Task: estimate the r²SCANh result for orthorhombic Na3Ag2AuS3 (Cmcm, orthorhombic).
Answer: net spin moment 0.00 μ_B/atom

Task: estimate the r²SCAN result for trigonal CaMg2N2 (calcium magnesium nitride) (P-3m1, trigonal).
Answer: net spin moment 0.00 μ_B/atom

Q: What does r²SCAN give for NiAs-type chromium monotelluride?
A: The net spin moment is 2.00 μ_B/atom.
Experimentally, CrTe (P63/mmc) has a saturation moment per atom of 1.2 μB (extrapolated to 0 K).

Task: estimate the r²SCAN result for rhombohedral LiC6 (R-3m, rhombohedral).
Answer: net spin moment 0.00 μ_B/atom

Q: What does r²SCAN give for tetragonal UW4C4 (I4/m, tetragonal) (remark: the magnetic order is undecided)?
A: The net spin moment is 0.18 μ_B/atom.

Q: What does r²SCAN+U give for monoclinic CuZnF4 (C2/m, monoclinic)?
A: The net spin moment is 0.00 μ_B/atom.

Task: estimate the r²SCAN+rVV10 result for trigonal W2SiSe4S2 (P-3m1, trigonal).
Answer: net spin moment 0.00 μ_B/atom

Task: estimate the r²SCAN result for monoclinic Hf5TaC6 (C2/m, monoclinic).
Answer: net spin moment 0.00 μ_B/atom

Q: What does GGA-PBEsol give for monoclinic AlSi2ON3 (P21/m, monoclinic)?
A: The net spin moment is 0.00 μ_B/atom.

Q: What does r²SCAN+rVV10 give for cubic PtInSb (F-43m, cubic)?
A: The net spin moment is 0.00 μ_B/atom.

Q: What does r²SCAN give for tetragonal MgAu2O4 (I41/amd, tetragonal)?
A: The net spin moment is 0.00 μ_B/atom.

Task: estimate the r²SCAN+rVV10 result for hexagonal BaMo3Te3 (P63/m, hexagonal).
Answer: net spin moment 0.00 μ_B/atom

Q: What does r²SCAN give for monoclinic ZnSn2Br6 (Cm, monoclinic)?
A: The net spin moment is 0.00 μ_B/atom.

Q: What does r²SCAN give for HgGa2SiAs4 (I-4)?
A: The net spin moment is 0.00 μ_B/atom.

Q: What does r²SCAN+U give for monoclinic AlIr5V6O24 (C2/m, monoclinic)?
A: The net spin moment is 0.00 μ_B/atom.

Task: estimate the r²SCAN0 result for monoclinic Sc2O3 (scandia) (C2/m, monoclinic).
Answer: net spin moment 0.00 μ_B/atom